{"formula": "Cu substituting for Mo at the coincidence interface of tetragonal MoSi2(110) with bcc Ta(110)", "case": "solute coverage 1 atom per 1.06 nm², 3:7 coincidence cell, 24.7° rotation, Ta strained 1.4% and -3.1%", "xc": "r²SCAN", "remark": "not checked against measurements; an idealized interface, with no sites tried inside the Ta; the conductor would break within itself first", "free surface segregation energy, bulk MoSi2 substitutional site → MoSi2 fracture surface (negative when surface-bound) [eV]": -3.10}
{"formula": "Co-for-Mo substitution at the commensurate tetragonal MoSi2(110)/β-Si3N4(0001) interface", "case": "areal solute density 1/0.53 nm⁻², commensurate 3:1 surface cells, θ = 29.9°, ε(Si3N4) = 3.1%, 2.8%", "xc": "r²SCAN", "remark": "not checked against measurements; an idealized interface, with no sites tried inside the Si3N4; the fracture surfaces are metastable; includes a transfer of charge that parted faces wouldn't have", "E_seg^surf for solute left on Si3N4 after separation (reference: substitutional site in bulk MoSi2, negative if bound) [eV]": 0.00}
{"formula": "W replacing Si at the coincidence heterointerface of the tetragonal polymorph of MoSi2, (110) face, and the Ti-terminated (111) face of TiN", "case": "areal solute density 1/0.71 nm⁻², commensurate 4:9 surface cells, θ = 0.1°, ε(TiN) = 0.9%, 0.6%", "xc": "r²SCAN", "remark": "not checked against measurements; an idealized interface, with no sites tried inside the TiN; the conductor would break within itself first", "E_seg^surf for solute left on TiN after separation (reference: substitutional site in bulk MoSi2, negative if bound) [eV]": 0.29}
{"formula": "Mn in place of Mo at the MoSi2(110) (tetragonal) / TaN(0001) (WC-type, Ta-terminated) coincidence interface", "case": "areal solute density 1/0.71 nm⁻², commensurate 4:9 surface cells, θ = 0.1°, ε(TaN) = 2.8%, 2.5%", "xc": "r²SCAN", "remark": "not checked against measurements; an idealized interface, with no sites tried inside the TaN; the host has moments that may be an artifact; the conductor would break within itself first", "E_seg^surf for solute left on TaN after separation (reference: substitutional site in bulk MoSi2, negative if bound) [eV]": 0.07}